Simulation summary

DFT (r2SCAN) gives MgIn2GeN4 (I-42m, No. 121) a powder SHG coefficient of 0.69 pm/V, a maximum SHG coefficient d for parallel pump and harmonic polarizations of 0.95 pm/V and a Miller's delta of 0.005 pm/V.
DFT (r2SCAN) predicts that 4H-AlN (P63mc, No. 186) has a powder SHG coefficient of 0.87 pm/V, a maximum SHG coefficient d for parallel pump and harmonic polarizations of 1.86 pm/V and a Miller's delta of 0.025 pm/V.
DFT (r2SCAN) gives GeSi (P-6m2) a powder SHG coefficient of 0.94 pm/V, a maximum SHG coefficient d for parallel pump and harmonic polarizations of 1.36 pm/V and a Miller's delta of 0.001 pm/V.
DFT (r2SCAN) predicts that CuAlSeS (Cc, No. 9) has a powder SHG coefficient of 4.20 pm/V, a maximum SHG coefficient d for parallel pump and harmonic polarizations of 6.94 pm/V and a Miller's delta of 0.025 pm/V.